1. In1 N1 Ti1 Y2 (P4/mmm, no. 123): rev-vdW-DF2 net spin moment 0.22 μB per atom
2. Co1 Mg1 Ni3 Sc1 (R3m, no. 160): DFT (PBEsol) net spin moment 0.19 μB per atom